Simulation summary

Calculations on Sr2FeTaO6 in P21/c with r2SCAN yield an integrated intensity of the strongest infrared band of 2854 km/mol per formula unit, a total IR intensity per unit volume of 111.27 km/mol per Å³, a fraction of the total IR intensity in the strongest line of 21 % and a highest zone-centre vibrational wavenumber excluding the longitudinal-optical (LO) shift of 833 cm-1.
Calculations on BaAu2SnS4 in C2221 with r²SCAN+rVV10 yield an integrated intensity of the strongest infrared band of 250 km/mol per formula unit, a total IR intensity per unit volume of 7.55 km/mol per Å³, a fraction of the total IR intensity in the strongest line of 16 % and a highest zone-centre vibrational wavenumber excluding the longitudinal-optical (LO) shift of 352 cm-1.
Calculations on CuCd2GaS4 in Cm with r2SCAN yield an integrated intensity of the strongest infrared band of 348 km/mol per formula unit, a total IR intensity per unit volume of 10.89 km/mol per Å³, a fraction of the total IR intensity in the strongest line of 18 % and a highest zone-centre vibrational wavenumber excluding the longitudinal-optical (LO) shift of 343 cm-1.